Calculated properties

* In$_5$P$_3$Sb$_2$ [R3m, No. 160], (11$\bar{2}$0) face, 8.7 Å thick film: PBE+D3(BJ) CBM depth below vacuum 3.90 eV
* ZnO [F$\bar{4}$3m, No. 216], (1 1 0) face, 9.7 Å thick film: PBEsol+D3 CBM depth below vacuum 4.52 eV [measured: ZnO (P63mc): electron affinity = 4.17 eV (from conduction band minimum versus vacuum)]
* α-Ga$_2$O$_3$, (0001) face, 4.5 Å thick film: revTPSS CBM depth below vacuum 3.78 eV [measured: Ga2O3 (C2/m): electron affinity = 4 eV (approximate)]
* Mg2ZnO3 [C2/m], (010) surface, 13.6 Å film: HSE06@PBE CBM depth below vacuum 3.31 eV
* WSSe, 2D sheet: GGA-PBE (remark: doubtful) CBM depth below vacuum 4.06 eV
* InAl2P2As [P3m1], (11-20) surface, 4.0 Å film: GGA-PBEsol CBM depth below vacuum 3.79 eV
* theta-Al$_2$O$_3$, (1 0 0) face, 5.7 Å thick film: WC CBM depth below vacuum 2.95 eV [measured: Al2O3 (amorphous): electron affinity = 3 eV]
* NbCoO$_4$ [C2/m, No. 12], (1 0 0) face, 11.5 Å thick film: GGA-PBEsol CBM depth below vacuum 6.76 eV
* Ge$_2$TeSe [Pmc2$_1$, No. 26], 2D sheet, 4-layer: rev-vdW-DF2 (remark: doubtful) CBM depth below vacuum 3.83 eV
* Cr$_2$Si$_2$Te$_5$S, 2D sheet: LDA (remark: doubtful) CBM depth below vacuum 4.86 eV
* Al$_4$AsSb$_3$ [R3m, No. 160], (11$\bar{2}$0) face, 8.5 Å thick film: HSE06 CBM depth below vacuum 3.92 eV
* Al$_4$C$_2$Si, (11$\bar{2}$0) slab, ≈7-Å-thick layer with the outermost Si substituted by Sn, indices in the ordered crystal's lattice basis: r²SCAN CBM depth below vacuum 4.01 eV
* BiSbS$_3$, 2D sheet: AM05 CBM depth below vacuum 5.08 eV
* Ta3N5 [Cmcm], (001) surface, 5.2 Å film: PW91 CBM depth below vacuum 4.44 eV
* Al$_4$GeO$_8$ [C2/m, No. 12], (0 0 1) face, 15.2 Å thick film: HSE06@PBE CBM depth below vacuum 4.30 eV
* Li$_4$Cl$_3$Br [R$\bar{3}$m, No. 166], (11$\bar{2}$0) face, 5.6 Å thick film: GGA-PBEsol CBM depth below vacuum 1.45 eV